4H-silicon carbide, (Ga_Si–Ga_Si) defect complex, 4H polytype, charge -1, spin 1/2, on the hexagonal site of Si and the hexagonal site of Si, about Cs symmetry, nucleus: C with 2 Si at 1.82 to 1.83 Å and 2 Ga at 2.01 to 2.03 Å, with the most spin by PBEsol on HSE06 geometries => isotropic ¹³C hyperfine coupling a 16.2 MHz, axial ¹³C hyperfine coupling b (A∥ = a + 2b) 21.6 MHz, net spin on the atom (in its Voronoi cell) 0.230 electrons
C [Fd-3m], Mo on C's site, charge -1, spin 1/2, about D2d symmetry, nucleus: C with 4 C at 1.50 to 1.56 Å, 2.59 Å from the atom with the most spin, mean of 8 alike by r2SCAN on HSE06 geometries (remark: in a test radical the isotropic part was over 25% off the all-electron value) => isotropic ¹³C hyperfine coupling a 9.56 MHz, axial ¹³C hyperfine coupling b (A∥ = a + 2b) 1.34 MHz